Within HSE12s+SOC, the (11-20) ordered In0.5Ga1.5NAs surface in R3m, rhombohedral (5.4 Å slab) is found to have a computed band gap of 1.03 eV.
Within HSE, Fr4TlBr5 in I4, tetragonal is found to have a computed band gap of 4.81 eV.
the (101) VMo4Si3 surface in I4/mcm, tetragonal (10.7 Å slab) was studied in HSE, where its computed band gap equals 0.00 eV.
the (110) Sc5Co2 surface in C2/c, monoclinic (10.8 Å slab) was studied in HSE, where its computed band gap equals 0.00 eV.
Within r²SCAN, a film with its surfaces parallel to the (010) planes of Ni5Si (thickness ≈ 11 Å) is found to have a computed band gap of 0.00 eV.
Within rMS-RPBEl, Au3Cu3Ga in P6_3/m, hexagonal is found to have a computed band gap of 0.00 eV.
Within HSEsol, ScCr2Ga4 in I4/mmm, tetragonal is found to have a computed band gap of 0.00 eV.
Within HSE, the (10-10) surface of Zr2Ni4InGa in P-3m1 (3.6 Å film) is found to have a computed band gap of 0.00 eV.
Cs5AuP2 in R-3m, rhombohedral was studied in GGA-PBEsol, where its computed band gap equals 0.63 eV.
Within rVV10, ZrTi3S4Se4 in Cm is found to have a computed band gap of 0.00 eV.
Within HSE, a 2D sheet of Cu2CrSe4 in I-42m, tetragonal (3 layers thick) is found to have a computed band gap of 0.90 eV.
Ag2H2F5 in Immm, orthorhombic was studied in HSE03, where its computed band gap equals 0.00 eV.
Within HSE, the (100) surface of Pd13Ni2 in P-1 (9.3 Å film) is found to have a computed band gap of 0.00 eV.
Within LDA, Ca3Hg2As3P in Cm, monoclinic is found to have a computed band gap of 0.00 eV.
Within HSE, the (100) surface of La4CoBi2 in I4/mmm (7.4 Å film) is found to have a computed band gap of 0.00 eV.
Within HISS, Ti3In in P4/mmm, tetragonal is found to have a computed band gap of 0.00 eV.
Within HSE, the (110) Sr3Ca4Zn surface in P4/mmm, tetragonal (5.5 Å slab) is found to have a computed band gap of 0.00 eV.
BaMnP2Se8 in P-3, trigonal was studied in PBEsol+SOC, where its computed band gap equals 0.16 eV.
Au2MgSiS3Se in Cm, monoclinic was studied in WC, where its computed band gap equals 0.94 eV.
Within HSE, the (001) surface of NbCuTe2 in P21/m (20.6 Å film) is found to have a computed band gap of 0.00 eV.
Within HISS, the (100) Ag2In3 surface in C2/m, monoclinic (13.5 Å slab) is found to have a computed band gap of 0.00 eV.
Within HSE12s, the (001) V4W5 surface in C2/m, monoclinic (19.5 Å slab) is found to have a computed band gap of 0.00 eV.
IrRhCoAl3 in P4mm, tetragonal was studied in PBEsol+DMFT, where its computed band gap equals 0.00 eV.
strontium tungsten oxide (SrWO4) in Cmc2_1, orthorhombic was studied in r²SCAN, where its computed band gap equals 2.78 eV.
Within r²SCAN, the (100) Ta5Co surface in C2/m, monoclinic (14.4 Å slab) is found to have a computed band gap of 0.00 eV.
Experiment gives bulk Mg2SiO4 (forsterite, Pnma) a band gap of 8.4 eV (single crystal). Within HLE17, a (010)-oriented surface of dimagnesium silicate (Mg2SiO4) in Fddd, orthorhombic (11.6 Å slab) is found to have a computed band gap of 4.85 eV.
Within HISS, Sn3Ge2S5Se5 in Cm is found to have a computed band gap of 1.20 eV.
Within revM06, Rb2CaH4 in I4/mmm, tetragonal is found to have a computed band gap of 6.05 eV.
the (11-20) RbTlZn2Sb2 surface in P-3m1, trigonal (4.5 Å slab) was studied in HSE, where its computed band gap equals 1.53 eV.
the (100) KAgSe surface in P4/nmm, tetragonal (13.3 Å slab) was studied in HSEsol, where its computed band gap equals 1.35 eV.
The (11-20) surface of LiTl2GaF6 in P-3m1 (5.9 Å film) was studied in HSEsol, where its computed band gap equals 5.93 eV.
ScCuAlIn in Pmmm was studied in OFR2, where its computed band gap equals 0.00 eV.